MoCp2Cl2 adsorbed on Mo(110) precovered with 11.4 H per nm², 1.75 nm² cell by optB88-vdW//rev-vdW-DF2 (remark: the same calculation in rev-vdW-DF2 missed its lab check on clean surfaces; an adsorbed state may be short-lived; it may split as it lands; it binds differently on the clean surface) → adsorption energy penalty vs. the clean surface (positive = weaker binding) 0.71 eV
RhCl₃ on the (111) surface of rhodium precovered with 9.9 oxygen atoms per nm², 1.01 nm² cell by r2SCAN+rVV10//rev-vdW-DF2 (remark: the same calculation in rev-vdW-DF2 missed its lab check on clean surfaces; the layer rearranges into a higher form than its reference, and a lower one may exist; an adsorbed state may be short-lived; it may split as it lands; the search may have missed a lower arrangement of the layer; the slab's lower magnetic state isn't used) → adsorption energy penalty vs. the clean surface (positive = weaker binding) 2.55 eV
IrCp(CO)2 adsorbed on Ir(111) precovered with 7.4 O per nm², 1.61 nm² cell by r2SCAN+rVV10//rev-vdW-DF2 (remark: the same calculation in rev-vdW-DF2 missed its lab check on clean surfaces; an adsorbate's ring lies on the surface, and has nearly left its metal; it binds differently on the clean surface) → adsorption energy penalty vs. the clean surface (positive = weaker binding) 1.20 eV
AlH(CH₃)₂ adsorbed on Al-terminated RuAl(100) precovered with 2.5 acac per nm², 1.61 nm² cell, acac: acetylacetonate by rev-vdW-DF2 (remark: this method missed its lab check on clean surfaces; the clean surface's cell may differ in width) → adsorption energy penalty vs. the clean surface (positive = weaker binding) 0.47 eV
SiH₄/CoSi₂(111) (Si-terminated) with 2.7 Cp/nm² preadsorbed, 1.49 nm² cell by RPBE//rev-vdW-DF2 (remark: the same calculation in rev-vdW-DF2 missed its lab check on clean surfaces; the search may have missed a lower arrangement of the layer; the clean surface's cell may differ in width) → adsorption energy penalty vs. the clean surface (positive = weaker binding) 0.03 eV
SiH3N(CH3)2 adsorbed on Si-terminated IrSi(011) (axes b < a < c) precovered with 3.8 N(CH3)2 per nm², 1.57 nm² cell by RPBE//rev-vdW-DF2 (remark: the same calculation in rev-vdW-DF2 missed its lab check on clean surfaces; the layer rearranges into a higher form than its reference, and a lower one may exist; it may split as it lands; a pose with a barely broken bond is lower; an adsorbed state may be short-lived) → adsorption energy penalty vs. the clean surface (positive = weaker binding) 2.02 eV
CH₃ adsorbed on Ru(101̄5) precovered with 2,4-dimethylpentadienyl at 1.2 per nm², 1.69 nm² cell, dmpd: 2,4-dimethylpentadienyl by rev-vdW-DF2 (remark: this method missed its lab check on clean surfaces; the clean surface's cell may differ in width) → adsorption energy penalty vs. the clean surface (positive = weaker binding) 0.14 eV
Si₂Cl₆ adsorbed on Ni/Si-terminated NiSi(111) precovered with 1.9 Me-amd per nm², 1.54 nm² cell, Me-amd: N,N'-dimethylacetamidinate by rev-vdW-DF2 (remark: this method missed its lab check on clean surfaces; the search may have missed a lower arrangement of the layer; the clean surface's cell may differ in width) → adsorption energy penalty vs. the clean surface (positive = weaker binding) -0.13 eV